Calculations on cubic La5Mg2Ru3 (space group I2_13, no. 199) with r²SCAN yield a mean atomic volume of 25.5 A^3/atom.